When ScPd2Cu in P4/mmm is calculated with DFT-LDA, the DOS within ~0.2 eV of EF is 0.378 states/eV per atom and the mean magnitude of the group velocity on the Fermi surface is 2.416 10⁵ m/s.
We ran optPBE-vdW on KRb3Ag4Se4 in I4mm (sheared by +5.4% between the [001] and [110] axes) and found that its calculated min. direct gap is 0.481 eV.